Simulation summary

[Pt(C3H4N2)(OH)4(H2O)] (solvent: water), octahedral, singlet, ligand bound by 1 ring N, protonated at ring N; ligand, in any protonation state: pyrazole; B3LYP-D4/C-PCM with no outer waters; r(Pt–N_ring) 2.045 Å; shortest Pt–O(hydroxo) bond distance 1.964 Å; maximum Pt–OH bond distance 2.021 Å; Pt–O(H2O) bond length 2.113 Å